DFT results

Crystal  Space group  Case  Functional  Remark  Result
BaAuO₂ (barium gold oxide)  R-3m  (10-10) slab, film thickness 10.9 Å  r2SCAN meta-GGA  -  E_vac − E_F 4.6 eV
SrRh₂As₂ (strontium rhodium arsenide)  P2₁/c  (001) slab, film thickness 8.4 Å  r2SCAN meta-GGA  -  computed band-gap energy 0.0 eV
Mo₆GaSi (molybdenum gallium silicide)  Pm-3  W substitutional on Mo, on 1 of 24 sublattice sites  r²SCAN+SOC  -  average DOS within approximately ±0.4 eV of the Fermi level 0.445 states/eV per atom
Mg₂Ge₃O₈  C2/m  -  DFT (PBEsol)  -  CBM effective mass 0.33 m₀
intermetallic Y₃RhIn₂Al₃(10-10) surface  P-62m  film thickness 6.2 Å  PBEsol+DMFT  -  largest long-lived d-shell local moment in the paramagnetic state 0.047 Bohr magnetons; highest instantaneous on-site magnetic moment of the d electrons 1.182 Bohr magnetons; quasiparticle mass enhancement factor m*/m_b 1.007
Y₂NiN₂ (yttrium nickel nitride)  I4/mmm  (001) slab, film thickness 11.9 Å  r2SCAN meta-GGA  -  E_vac − E_F 2.4 eV
intermetallic Ca₂YAg  P4mm  -  r²SCAN+SOC  -  average DOS within approximately ±0.2 eV of the Fermi level 0.976 states/eV per atom; Fermi-surface average of v_F 2.895 10⁵ m/s
Cd₄Hg₃Te₇ (cadmium mercury telluride)  R3m  Mg substitutional on Cd (site 3 of 4), on 1 of 12 sublattice sites  DFT (PBEsol)  doubtful: it includes the strain energy of another functional's geometry  ΔE_sub -1.0 eV
bcc vanadium  -  -  HSE06 hybrid DFT  -  average DOS within approximately ±0.4 eV of the Fermi level 1.274 states/eV per atom
InAl₅P₄Sb₂  P3m1  neutral Al vacancy (site 1 of 5), 48 atoms per supercell, pure elements as reference  r2SCAN meta-GGA  -  defect formation enthalpy ΔH_f 3.7 eV
Fe₂Te (iron telluride)  P-3m1  In substitutional on Fe (10-fold site), on 1 of 16 sublattice sites  HSE06+D3(BJ)  -  ΔE_sub 0.9 eV
Nb₄AlB (niobium aluminum boride)  P4/mcc  (101) slab, film thickness 5.8 Å  HSE06 hybrid DFT  -  computed band-gap energy 0.0 eV
TiAlNb2C4  P-1  neutral Al-on-Nb antisite, 32-atom cell  r2SCAN meta-GGA  -  average outward relaxation of the first-neighbor shell around the defect -0.018 Å; maximum change in position of a host atom 0.046 Å
Ag₂CdSiS₂Se₂  C2  Ca substitutional on Ag, on 1 of 8 sublattice sites  r²SCAN+D3(BJ)-ATM  -  ΔE_sub -2.2 eV
Pb₄Sn₃S₅Se₂  Cm  Sb substitutional on Sn (site 1 of 3), on 1 of 9 sublattice sites  DFT (PBEsol)  -  cell parameter a 7.194 Å; lattice constant b 4.118 Å; cell parameter along the c axis 24.26 Å; ⟨d⟩ from the doped site to its 6 NNs 2.841 Å; ΔV/V (per-atom volumes) -0.131 %
wurtzite-derived Mg₂PN₃  -  Pb substitutional on P, on 1 of 8 sublattice sites  mBEEF  doubtful: it includes the strain energy of another functional's geometry  ΔE_sub 8.4 eV